Calculated properties

We ran DFT (r2SCAN) on BaGe2 (barium digermanide) in P6/mmm and found that its near-Fermi-level density of states (DOS, window half-width ≈ 0.2 eV) is 0.484 states/eV per atom. When Hf3Co2NiSi3 in P3m1 is calculated with DFT (PBEsol), the near-Fermi-level density of states (DOS, window half-width ≈ 0.2 eV) is 0.367 states/eV per atom. When TaNb4MoC3 in Cm is calculated with DFT (r2SCAN), the near-Fermi-level density of states (DOS, window half-width ≈ 0.2 eV) is 0.376 states/eV per atom. Experimentally, ZrSi2 (orthorhombic, Cmcm) has a Young's modulus of 270 GPa. When ZrSi2 (zirconium disilicide) in P6222 is calculated with hybrid DFT (HSE06), the near-Fermi-level density of states (DOS, window half-width ≈ 0.2 eV) is 0.326 states/eV per atom, the G_VRH is 111.4 GPa, the isotropic Young's modulus in the Voigt–Reuss–Hill (VRH) scheme is 265.2 GPa, the elastic tensor component C11 is 295.2 GPa, the elastic tensor component C12 is 62.04 GPa and the elastic tensor component C13 is 47.85 GPa.